compound & system & method & remark & pair binding energy for E_F = E_v + E_g/2 (energy cost of separating the pair) [eV] & pair binding energy for n-type limit, E_F = E_c (energy cost of separating the pair) [eV] & pair binding energy for neutral pair from neutral constituents (energy cost of separating the pair) [eV] \\
\hline
rhombohedral perovskite lanthanum aluminum oxide & H_{i}-V_{O} associate & HSE06 & the atom fills the vacancy & 1.71 & 1.37 & 3.58 \\